* In-Zn-O in the amorphous phase (In:Zn at. ratio 1:5), O atom (bonded to 5 Zn; to 4 Zn without the defect; 3.37 Å from the defect) at interstitial H (charge -1; as a hydroxyl; nearest metals Zn at 2.0 Å, Zn at 2.3 Å, Zn at 2.5 Å, Zn at 2.5 Å and Zn at 2.8 Å): r2SCAN (remark: such values missed their lab check; a learned potential made the glass; it may ionize in a larger cell; metals trap two of the electrons, and in HSE06 such forms are almost never as stable as charge +1) quadrupole coupling C_Q of ¹⁷O -2.12 MHz, field-gradient asymmetry η 0.24
* Ga-Zn-O in the amorphous phase (Ga:Zn at. ratio 1:1), O atom (bonded to 3 Ga and 1 Zn; to 3 Ga without the defect; 2.64 Å from the defect) at an O vacancy holding two H (charge +2; as one H on metal and a hydroxyl; the missing O was bonded to 2 Ga and 1 Zn; nearest metals Zn at 1.7 Å, Ga at 1.8 Å, Ga at 3.0 Å, Ga at 3.1 Å and Ga at 3.6 Å): LAK on r²SCAN geometries (remark: such values missed their lab check; a learned potential made the glass; includes a lasting rearrangement of the glass) quadrupole coupling C_Q of ¹⁷O 2.71 MHz
* amorphous Ga-Zn oxide (Ga:Zn = 2:1), O atom (bonded to 3 Ga; 3.44 Å from the defect) at an O vacancy holding one H (charge +1; as H on metal; the missing O was bonded to 2 Ga and 2 Zn; nearest metals Zn at 1.9 Å, Ga at 1.9 Å, Zn at 2.4 Å, Ga at 2.4 Å and Zn at 3.4 Å): r2SCAN (remark: such values missed their lab check; a learned potential made the glass) quadrupole coupling C_Q of ¹⁷O 5.19 MHz, field-gradient asymmetry η 0.53
* amorphous In-Zn oxide (In:Zn = 5:1), O atom (bonded to 4 In at 2.08 to 2.20 Å), defect-free, quenched sample 3: LAK on r²SCAN geometries (remark: such values missed their lab check; a learned potential made the glass) quadrupole coupling C_Q of ¹⁷O 2.01 MHz
* In₂O₃ (amorphous), O atom (bonded to 4 In; 3.29 Å from the defect) at an O vacancy holding one H (charge +1; as H on metal; the missing O was bonded to 4 In; nearest metals In at 2.2 Å, In at 2.3 Å, In at 2.3 Å, In at 2.6 Å and In at 3.9 Å): HSE06 on r²SCAN geometries (remark: such values missed their lab check; a learned potential made the glass) quadrupole coupling C_Q of ¹⁷O 2.37 MHz
* amorphous multicomponent oxide with In, Ga and Zn cations in a mole ratio of 1:4:1, O atom (bonded to 3 Ga at 1.87 to 2.03 Å), defect-free, quenched sample 8: r²SCAN with semicore states (remark: such values missed their lab check; a learned potential made the glass) quadrupole coupling C_Q of ¹⁷O 5.87 MHz
* amorphous In-Ga-Zn oxide (In:Ga:Zn = 2:3:1), O atom (bonded to 1 In and 2 Ga; to 2 In and 2 Ga without the defect; 3.60 Å from the defect) at interstitial H (charge -1; as H on metal; nearest metals In at 1.8 Å, Ga at 1.9 Å, In at 2.5 Å, Zn at 2.6 Å and In at 3.2 Å): HSE06 on r²SCAN geometries (remark: such values missed their lab check; a learned potential made the glass; usually not the lowest form at this charge) quadrupole coupling C_Q of ¹⁷O 5.07 MHz
* In-Zn-O in the amorphous phase (In:Zn at. ratio 1:3), O atom (bonded to 1 In and 3 Zn; 3.63 Å from the defect) at interstitial H (charge +1; as a hydroxyl; nearest metals Zn at 2.4 Å, Zn at 2.5 Å, In at 2.6 Å, In at 2.9 Å and Zn at 2.9 Å): LAK on r²SCAN geometries (remark: such values missed their lab check; a learned potential made the glass; includes a lasting rearrangement of the glass; the sign means little, as η is near 1) quadrupole coupling C_Q of ¹⁷O 3.20 MHz
* In-Ga-O in the amorphous phase (In:Ga at. ratio 1:5), O atom (bonded to 1 In and 2 Ga; 2.72 Å from the defect) at interstitial H (charge -1; as H on metal; nearest metals In at 1.8 Å, Ga at 2.5 Å, Ga at 2.7 Å, Ga at 2.9 Å and Ga at 3.0 Å): r2SCAN (remark: such values missed their lab check; a learned potential made the glass; usually not the lowest form at this charge; the sign means little, as η is near 1) quadrupole coupling C_Q of ¹⁷O 5.00 MHz, field-gradient asymmetry η 0.90
* amorphous multicomponent oxide with In, Ga and Zn cations in a mole ratio of 1:3:2, O atom (bonded to 1 In, 1 Ga and 2 Zn; 3.38 Å from the defect) at an O vacancy holding one H (charge +1; as H on metal; the missing O was bonded to 2 In, 1 Ga and 1 Zn; nearest metals In at 2.0 Å, Zn at 2.1 Å, In at 2.4 Å, Ga at 3.0 Å and Ga at 3.3 Å): LAK on r²SCAN geometries (remark: such values missed their lab check; a learned potential made the glass) quadrupole coupling C_Q of ¹⁷O 3.20 MHz
* amorphous InGaZnO₄ quenched at 3 K/ps, O atom (bonded to 3 Ga; 2.52 Å from the defect) at an O vacancy with one H 4.4 Å away (charge +1; as H on metal; the missing O was bonded to 2 Ga and 1 Zn; the metals nearest to the vacant site are Ga at 1.8 Å, Ga at 2.0 Å, Zn at 2.7 Å, Zn at 2.9 Å and Zn at 3.2 Å): LAK on r²SCAN geometries (remark: such values missed their lab check; a learned potential made the glass) quadrupole coupling C_Q of ¹⁷O 4.56 MHz
* amorphous multicomponent oxide with In, Ga and Zn cations in a mole ratio of 1:2:1, O atom (bonded to 2 Ga and 1 Zn at 1.87 to 1.93 Å), defect-free, quenched sample 7: r²SCAN with semicore states (remark: such values missed their lab check; a learned potential made the glass) quadrupole coupling C_Q of ¹⁷O 4.83 MHz
* In-Zn-O in the amorphous phase (In:Zn at. ratio 2:1), O atom (bonded to 2 In and 1 Zn at 1.90 to 2.08 Å), defect-free, quenched sample 7: r²SCAN with semicore states (remark: such values missed their lab check; a learned potential made the glass) quadrupole coupling C_Q of ¹⁷O 5.29 MHz
* amorphous In-Ga-Zn oxide (In:Ga:Zn = 2:1:1), O atom (bonded to 2 In and 2 Ga; to 2 In, 2 Ga and 1 Zn without the defect; 3.79 Å from the defect) at an O vacancy with one H 2.1 Å away (charge -1; as H on metal; the missing O was bonded to 2 Ga and 1 Zn; the metals nearest to the vacant site are Ga at 1.6 Å, Zn at 1.9 Å, Ga at 1.9 Å, Ga at 2.7 Å and Zn at 3.4 Å): LAK on r²SCAN geometries (remark: such values missed their lab check; a learned potential made the glass; it may ionize in a larger cell; metals trap two of the electrons, and in HSE06 such forms are almost never as stable as charge +1; the sign means little, as η is near 1) quadrupole coupling C_Q of ¹⁷O -3.08 MHz
* amorphous In-Ga-Zn oxide (In:Ga:Zn = 4:1:1), O atom (neighbours In at 2.01 Å (which has 5 O), In at 2.05 Å (6 O), In at 2.24 Å (5 O); 3.49 Å from the defect) at an O vacancy holding one H (charge -1; as H on metal; the missing O was bonded to 3 In; nearest metals In at 2.0 Å, In at 2.1 Å, In at 2.3 Å, In at 3.1 Å and In at 3.3 Å): HSE06 on r²SCAN geometries (remark: such values missed their lab check; a learned potential made the glass; metals trap two of the electrons, and in HSE06 such forms are almost never as stable as charge +1; includes a lasting rearrangement of the glass) quadrupole coupling C_Q of ¹⁷O -5.75 MHz, field-gradient asymmetry η 0.72
* amorphous multicomponent oxide with In, Ga and Zn cations in a mole ratio of 3:1:1, O atom (bonded to 4 In; 3.94 Å from the defect) at interstitial H (charge -1; as H on metal; nearest metals Zn at 1.6 Å, In at 1.9 Å, In at 2.3 Å, Zn at 3.0 Å and Zn at 3.5 Å): r2SCAN (remark: such values missed their lab check; a learned potential made the glass; usually not the lowest form at this charge) quadrupole coupling C_Q of ¹⁷O -1.46 MHz, field-gradient asymmetry η 0.20
* In-Zn-O in the amorphous phase (In:Zn at. ratio 1:1), O atom (bonded to 4 In at 2.07 to 2.26 Å), defect-free, quenched sample 5: r²SCAN with semicore states (remark: such values missed their lab check; a learned potential made the glass) quadrupole coupling C_Q of ¹⁷O -1.47 MHz
* amorphous multicomponent oxide with In, Ga and Zn cations in a mole ratio of 10:1:1, O atom (bonded to 3 In and 1 Ga; 3.10 Å from the defect) at an O vacancy (charge 0; the missing O was bonded to 2 Ga and 1 Zn; nearest metals Ga at 1.5 Å, Ga at 1.7 Å, Zn at 2.1 Å, Ga at 3.2 Å and In at 3.5 Å): r2SCAN (remark: such values missed their lab check; a learned potential made the glass; it may ionize in a larger cell) quadrupole coupling C_Q of ¹⁷O -2.39 MHz, field-gradient asymmetry η 0.70
* In-Ga-O in the amorphous phase (In:Ga at. ratio 2:1), O atom (bonded to 3 In; 3.86 Å from the defect) at an O vacancy holding one H (charge -1; as H on metal; the missing O was bonded to 4 In; nearest metals In at 2.0 Å, In at 2.2 Å, In at 2.4 Å, In at 2.6 Å and Ga at 3.4 Å): HSE06 on r²SCAN geometries (remark: such values missed their lab check; a learned potential made the glass; it may ionize in a larger cell; metals trap two of the electrons, and in HSE06 such forms are almost never as stable as charge +1; includes a lasting rearrangement of the glass) quadrupole coupling C_Q of ¹⁷O 4.28 MHz
* amorphous multicomponent oxide with In, Ga and Zn cations in a mole ratio of 3:2:1, O atom (bonded to 2 In and 2 Ga at 1.86 to 2.37 Å), defect-free, quenched sample 8: LAK on r²SCAN geometries (remark: such values missed their lab check; a learned potential made the glass; the sign means little, as η is near 1) quadrupole coupling C_Q of ¹⁷O -2.97 MHz
* amorphous In-Ga-Zn oxide (In:Ga:Zn = 2:1:3), O atom (bonded to 1 Ga and 3 Zn at 1.87 to 2.10 Å), defect-free, quenched sample 3: LAK on r²SCAN geometries (remark: such values missed their lab check; a learned potential made the glass) quadrupole coupling C_Q of ¹⁷O -2.55 MHz
* In-Ga-O in the amorphous phase (In:Ga at. ratio 1:2), O atom (bonded to 1 In and 2 Ga at 1.86 to 2.09 Å) (the lower in coupling of 2 such), defect-free, quenched sample 8: r²SCAN with semicore states (remark: such values missed their lab check; a learned potential made the glass) quadrupole coupling C_Q of ¹⁷O 2.18 MHz
* In-Ga-O in the amorphous phase (In:Ga at. ratio 1:1), O atom (bonded to 1 In and 2 Ga; 3.01 Å from the defect) at an O vacancy (charge 0; the missing O was bonded to 3 Ga; nearest metals Ga at 1.5 Å, Ga at 1.6 Å, Ga at 2.4 Å, In at 3.4 Å and Ga at 3.4 Å): LAK on r²SCAN geometries (remark: such values missed their lab check; a learned potential made the glass) quadrupole coupling C_Q of ¹⁷O 5.13 MHz
* Ga₂O₃ (amorphous), O atom (bonded to 3 Ga; 3.09 Å from the defect) at an O vacancy (charge +2; the missing O was bonded to 3 Ga; nearest metals Ga at 2.4 Å, Ga at 2.5 Å, Ga at 2.7 Å, Ga at 3.1 Å and Ga at 3.7 Å): LAK on r²SCAN geometries (remark: such values missed their lab check; a learned potential made the glass; includes a lasting rearrangement of the glass) quadrupole coupling C_Q of ¹⁷O 6.20 MHz
* Ga-Zn-O in the amorphous phase (Ga:Zn at. ratio 1:2), O atom (bonded to 1 Ga and 2 Zn; 2.90 Å from the defect) at interstitial H (charge -1; as H on metal; nearest metals Ga at 1.6 Å, Zn at 2.9 Å, Zn at 3.1 Å, Ga at 3.2 Å and Zn at 3.4 Å): r2SCAN (remark: such values missed their lab check; a learned potential made the glass; usually not the lowest form at this charge) quadrupole coupling C_Q of ¹⁷O 5.41 MHz, field-gradient asymmetry η 0.31
* amorphous In-Ga-Zn oxide (In:Ga:Zn = 1:1:4), O atom (bonded to 4 Zn; 2.53 Å from the defect) at an O vacancy with one H 4.2 Å away (charge -1; as H on metal; the missing O was bonded to 4 Zn; the metals nearest to the vacant site are Zn at 1.5 Å, Zn at 1.7 Å, In at 2.1 Å, Zn at 2.7 Å and Zn at 3.3 Å): LAK on r²SCAN geometries (remark: such values missed their lab check; a learned potential made the glass; it may ionize in a larger cell; metals trap two of the electrons, and in HSE06 such forms are almost never as stable as charge +1) quadrupole coupling C_Q of ¹⁷O -1.18 MHz
* amorphous multicomponent oxide with In, Ga and Zn cations in a mole ratio of 1:3:6, O atom (bonded to 1 In, 1 Ga and 1 Zn; 3.11 Å from the defect) at an O vacancy with one H 2.4 Å away (charge -1; as H on metal; the missing O was bonded to 2 In, 1 Ga and 1 Zn; the metals nearest to the vacant site are In at 1.7 Å, Ga at 1.9 Å, Zn at 2.3 Å, In at 2.6 Å and Zn at 3.4 Å): LAK on r²SCAN geometries (remark: such values missed their lab check; a learned potential made the glass; it may ionize in a larger cell; metals trap two of the electrons, and in HSE06 such forms are almost never as stable as charge +1) quadrupole coupling C_Q of ¹⁷O 4.55 MHz
* amorphous multicomponent oxide with In, Ga and Zn cations in a mole ratio of 5:1:3, O atom (bonded to 3 In and 1 Zn; 2.60 Å from the defect) at an O vacancy with one H 3.7 Å away (charge +1; as H on metal; the missing O was bonded to 3 In and 1 Zn; the metals nearest to the vacant site are Zn at 1.6 Å, In at 2.1 Å, In at 2.6 Å, Zn at 3.0 Å and In at 3.0 Å): r2SCAN (remark: such values missed their lab check; a learned potential made the glass) quadrupole coupling C_Q of ¹⁷O 2.29 MHz, field-gradient asymmetry η 0.76
* Ga-Zn-O in the amorphous phase (Ga:Zn at. ratio 1:5), O atom (bonded to 4 Zn at 1.91 to 1.98 Å), defect-free, quenched sample 6: LAK on r²SCAN geometries (remark: such values missed their lab check; a learned potential made the glass) quadrupole coupling C_Q of ¹⁷O 1.01 MHz
* amorphous multicomponent oxide with In, Ga and Zn cations in a mole ratio of 5:1:6, O atom (bonded to 3 In; to 3 In and 1 Zn without the defect; 2.77 Å from the defect) at an O vacancy holding one H (charge +1; as H on metal; the missing O was bonded to 3 In and 1 Zn; nearest metals Zn at 2.0 Å, In at 2.3 Å, In at 2.4 Å, In at 2.8 Å and In at 2.8 Å): LAK on r²SCAN geometries (remark: such values missed their lab check; a learned potential made the glass) quadrupole coupling C_Q of ¹⁷O 4.17 MHz
* amorphous multicomponent oxide with In, Ga and Zn cations in a mole ratio of 1:1:2, O atom (bonded to 2 In and 2 Zn; 2.65 Å from the defect) at interstitial H (charge +1; as a hydroxyl; nearest metals Ga at 2.5 Å, Zn at 2.6 Å, Ga at 2.7 Å, In at 2.7 Å and In at 2.8 Å): LAK on r²SCAN geometries (remark: such values missed their lab check; a learned potential made the glass; includes a lasting rearrangement of the glass) quadrupole coupling C_Q of ¹⁷O 1.64 MHz